First-principles data

We ran GGA-PBEsol on Nb2RuAg3 (P6_3/mmc) and found that its bulk modulus B is 173 GPa.

When SrAgAs (I4_1md) is calculated with GGA-PBEsol, the bulk modulus B is 58 GPa.

When KNbS2 (P-6m2) is calculated with r²SCAN, the bulk modulus B is 77 GPa.

When Ga4Al3P3As4 (Imm2) is calculated with SevenNet-0 (machine-learned potential), the bulk modulus B is 71 GPa.

When Ba2PbS3 (P-3m1) (on the lattice of Ba2CaS3) is calculated with SevenNet-0 (machine-learned potential), the bulk modulus B is 53 GPa.

We ran PET-OMAD-S (machine-learned potential) on CsRbCd2SbAs (P1) and found that its bulk modulus B is 20 GPa.

When Fr8ZrTiTe8 (Amm2) is calculated with PET-MAD-S 1.6 (machine-learned potential), the bulk modulus B is 9 GPa.

We ran GFN1-xTB (tight binding) on Ti4MoCN2 (P-6m2) and found that its bulk modulus B is 186 GPa.

We ran SevenNet-l3i5 (machine-learned potential) on ScGaO3 (C2/c) and found that its bulk modulus B is 148 GPa.

We ran MACE-MPA-0 (machine-learned potential) on GdLa3O (P4/mmm) and found that its bulk modulus B is 50 GPa.

When Ca2GeO4 (I4/mmm) (at 16 GPa) is calculated with r²SCAN, the bulk modulus B is 225 GPa.

We ran GGA-PBEsol on MoAgCl6 (R-3) and found that its bulk modulus B is 24 GPa.

When CuFeBr2I2 (P1) is calculated with MACE-MPA-0 (machine-learned potential), the bulk modulus B is 6 GPa.

When Zr2WAl (P4/mmm) is calculated with r²SCAN, the bulk modulus B is 134 GPa.

We ran MACE-MPA-0 (machine-learned potential) on CuIrSnSe4 (Imma) and found that its bulk modulus B is 66 GPa.

When RhNi7 (Fm-3m) is calculated with PET-OMat-S (machine-learned potential), the bulk modulus B is 200 GPa.